DFT results

Formula & Space group & Case & Method & Remark & Result \\
\hline
HgRh2NiC & P4/mmm & - & MACE-MPA-0 (machine-learned potential) & without LO-TO splitting & ω$_{max}$(Γ) 412 1/cm \\
MgZn$_2$WN$_4$ & I$\bar{4}$2m & - & SOGGA11 & doubtful & electron effective mass 0.68 mₑ \\
BaIn3Sb & I4mm & - & DFT (PBEsol) & - & density 6.504 g cm⁻³; average nearest-neighbor distance 3.072 Å; mean separation ⟨d⟩ between antimony and its 5 closest neighbors 3.107 Å \\
IrCuGa$_4$ & I422 & - & r2SCAN meta-GGA & - & formation energy -0.22 eV/atom \\
K$_2$Li$_2$SnTe$_4$ & Fmm2 & +2.4% biaxial strain in the (001) plane & r2SCAN meta-GGA & - & strain energy 4.712 meV per atom; avg. in-plane stress (+ = tension) 0.934 GPa \\
Cs$_2$SI$_3$ClBr$_2$ & Fmm2 & - & PET-MAD-S 1.6 (machine-learned potential) & - & polycrystalline transverse sound velocity 1.139 km s⁻¹; θ$_D$^el 112.5 K \\
Lu2NiZn & Fm-3m & - & SOGGA & - & bulk modulus K 90 GPa \\
LaPdGaSi & R3m & - & PET-OMAD-S (machine-learned potential) & - & volume 19.9 Å3/atom \\
GePb8C & R3m & - & HSE06 hybrid DFT & - & mean density of states in a window of roughly ±0.2 eV centred on E$_F$ 0.273 states/eV per atom \\
KBaSb & P63/mmc & - & mBEEF & - & orientationally averaged effective hole mass (harmonic average) 0.233 mₑ \\
Ga$_4$NP$_2$As & P$\bar{4}$m2 & - & GFN1-xTB (tight binding) & - & volume 20.3 Å3/atom \\
FrInSe$_2$ & R$\bar{3}$m & - & r2SCAN meta-GGA & without LO-TO splitting & ω$_{max}$(Γ) 179 1/cm \\
tetragonal SrTiO$_3$ & - & - & DFT-LDA & - & lowest ω$_{opt}$(Γ) (< 0 if imaginary) 40.00 1/cm \\
LiTiIrSn & F$\bar{4}$3m & - & DFT-LDA & - & calculated band gap E$_g$ 0.96 eV \\
Ti$_2$NbMo$_3$N$_6$ & R3 & - & PET-OMat-S (machine-learned potential) & - & formation energy -0.91 eV/atom \\
InGa$_3$P$_2$Sb$_2$ & P3m1 & on the lattice of InAl3P2Sb2 & DFT (PBEsol) & - & lowest ω$_{opt}$(Γ) (< 0 if imaginary) 36.92 1/cm \\
Sc$_4$BiSb$_3$Te$_4$ & I4mm & on the lattice of Sc4BiSb3Se4 & vdW-DF-C09 & - & mean density of states in a window of roughly ±0.4 eV centred on E$_F$ 0.413 states/eV per atom \\
Ge$_2$Bi$_2$S$_5$ & P$\bar{3}$m1 & - & DFT-LDA & without LO-TO splitting & ω$_{max}$(Γ) 276 1/cm \\
Ca3AlO & Pm-3m & - & r2SCAN meta-GGA & - & formation energy -1.40 eV/atom \\
monoclinic ordered Bi$_{2}$S$_{0.5}$Se$_{0.5}$Te$_{2}$ & Pm, monoclinic & - & rVV10 & - & volume 33.3 Å3/atom \\
BaZn$_3$ & P4/mmm & - & DFT (PBEsol) & - & lowest ω$_{opt}$(Γ) (< 0 if imaginary) 75.55 1/cm \\
CdMgZn$_3$S$_2$Te$_3$ & Cm & - & r2SCAN meta-GGA & - & calculated band gap E$_g$ 1.77 eV \\
AgZnAsO4 & I-4 & - & DFT (PBEsol) & without LO-TO splitting & ω$_{max}$(Γ) 791 1/cm \\
YScCuAg & P4mm & - & DFT (PBEsol) & - & volume 19.6 Å3/atom \\